With rVV10, we obtain for Sb substituting for Se (site 2 of 4) in In5Ga3Se4S4 (P1) (1 in 8) a ΔE$_{sub}$ of 1.70 eV.